CGe13Si2 (space group P3m1, no. 156), (0001) biaxial strain, ε_∥ = +2%, ε_⊥ = 0 by r2SCAN → average nearest-neighbor distance 2.382 angstrom, shortest center-to-vertex distance in the C coordination polyhedron 2.016 angstrom, maximum distance from C to its first-shell neighbors 2.016 angstrom
Mn-Ru-Co compound MnRu2Co3 (space group C2/m, no. 12), fixed MnFe2Co3 cell by PBEsol → average nearest-neighbor distance 2.350 angstrom, ⟨d_NN⟩ (Ru site, 8-fold coordination) 2.469 angstrom
Cu2ZnIn2Se5 (space group Cm), on the lattice of Cu2CdIn2Se5 by r2SCAN → average nearest-neighbor distance 2.495 angstrom, ⟨d_NN⟩ (Zn site, 4-fold coordination) 2.516 angstrom
sodium mercury selenide (NaHgSe) (space group C2/m, no. 12), +2% [001] uniaxial strain, lateral dimensions fixed by PBEsol → average nearest-neighbor distance 2.632 angstrom, shortest center-to-vertex distance in the Hg coordination polyhedron 2.512 angstrom, maximum distance from Hg to its first-shell neighbors 2.614 angstrom
IrSiP (space group Pmn21, no. 31), (010) biaxial strain, ε_∥ = +1.5%, ε_⊥ = 0 by r2SCAN → average nearest-neighbor distance 2.340 angstrom, shortest center-to-vertex distance in the Si coordination polyhedron 2.317 angstrom, maximum distance from Si to its first-shell neighbors 2.480 angstrom
Ti-Ta compound TiTa7 (space group P4/mmm, no. 123), +2% [001] uniaxial strain, lateral dimensions fixed by r2SCAN → average nearest-neighbor distance 2.873 angstrom, shortest center-to-vertex distance in the Ti coordination polyhedron 2.887 angstrom, maximum distance from Ti to its first-shell neighbors 2.887 angstrom
Ag5F4I (space group I4/m, no. 87), fixed Ag5F4Br cell by r2SCAN → average nearest-neighbor distance 2.346 angstrom, ⟨d_NN⟩ (I site, 6-fold coordination) 2.761 angstrom
Hf3Nb2Se9Te (space group P3m1, no. 156), fixed Hf3V2Se9Te cell by r2SCAN+rVV10 → average nearest-neighbor distance 2.652 angstrom, ⟨d_NN⟩ (Nb site, 6-fold coordination) 2.673 angstrom
cobalt palladium germanide (Co3Pd2Ge3) (space group P3m1, no. 156), fixed Co3Pd2Ni3 cell by PBEsol → average nearest-neighbor distance 2.438 angstrom, ⟨d_NN⟩ (Ge site, 12-fold coordination) 2.532 angstrom
bixbyite In2O3 (space group Ia-3, no. 206), (111) biaxial strain, ε_∥ = +1.5%, ε_⊥ = 0 by r2SCAN → average nearest-neighbor distance 2.164 angstrom, shortest center-to-vertex distance in the In coordination polyhedron 2.149 angstrom, maximum distance from In to its first-shell neighbors 2.253 angstrom
BaSrNb2O6 (space group Imm2), on the lattice of BaSrTi2O6 by r2SCAN → average nearest-neighbor distance 2.144 angstrom, ⟨d_NN⟩ (Nb site, 6-fold coordination) 1.983 angstrom
La3Cu (space group Pnma), +1.5% biaxial strain in the (001) plane, other dimensions held by r2SCAN → average nearest-neighbor distance 3.001 angstrom, shortest center-to-vertex distance in the Cu coordination polyhedron 2.992 angstrom, maximum distance from Cu to its first-shell neighbors 3.088 angstrom